Calculated properties

Q: What does hybrid DFT (HSE06) give for Li on Be's site in Hg4BeSe5 (space group I-4) (remark: further charges may be stable)?
A: The transition level (+/-) above E_v is 0.06 eV and the transition level (+/-) below E_c is 0.56 eV.

Task: estimate the hybrid DFT (HSE06) result for the point defect In_Cd in CdGaPS (space group R3m).
Answer: donor level (+/0) above E_v 2.11 eV and donor level (+/0) below E_c 0.02 eV

Task: estimate the PBE0 result for the (Ca_Y + Ca_Y) complex in cubic yttrium oxide (space group Ia3̄) (remark: the host may rearrange around Ca_Y–Ca_Y(+1)).
Answer: donor level (+/0) above E_v 0.77 eV

Task: estimate the DFT (r2SCAN) result for the (Hᵢ + Mg_Ga) complex in cubic gallium phosphide.
Answer: transition level (0/2-) above E_v 1.48 eV

Q: What does hybrid DFT (HSE06) give for the point defect V_Ge in zinc-blende Si₀.₅Ge₀.₅ (an ordered alloy) (remark: v_Ge(-1) can rearrange into a lower defect; v_Ge(-2) can rearrange into a lower defect)?
A: The double acceptor level (-/2-) above E_v is 0.81 eV and the double acceptor level (-/2-) below E_c is 0.28 eV.

Task: estimate the r2SCAN with HSE06 band edges result for the point defect V_O in MgTe₂O₅ (space group Pbcn) (site 8d at 0.19 0.21 0.18) (remark: further charges may be stable).
Answer: transition level (2+/0) above E_v 1.12 eV and transition level (2+/0) below E_c 2.25 eV

Q: What does DD-RSH-CAM give for the point defect V_O in forsterite (magnesium orthosilicate) (space group Pnma) (site 8d at 0.16 0.53 0.28) (remark: further charges may be stable)?
A: The transition level (2+/0) above E_v is 5.13 eV and the transition level (2+/0) below E_c is 3.98 eV.

Task: estimate the r2SCAN with HSE06 band edges result for the point defect Fe_Zr in ZrOS (zirconium oxysulfide) (space group P2₁3).
Answer: triple donor level (3+/2+) above E_v 0.04 eV, triple donor level (3+/2+) below E_c 3.50 eV, transition level (2+/0) above E_v 0.54 eV, transition level (2+/0) below E_c 3.00 eV, acceptor level (0/-) above E_v 0.56 eV and acceptor level (0/-) below E_c 2.98 eV